Task: estimate the HSE06 result for ZnTaO2N [Cc, monoclinic].
Answer: total magnetic moment per atom 0.00 μB per atom